MnAu2Ag6 in #2, -1% uniaxial strain along [100] / DFT-PBEsol / density of states N(E) averaged over approximately EF ± 0.2 eV: 0.354 states/eV per atom / spin polarisation of the electronic states near the Fermi level: -19.67 % / maximum local spin moment: 4.076 μB / total energy per atom referenced to zero strain: 0.374 meV/atom / axial stress under uniaxial loading (tensile positive): -0.638 GPa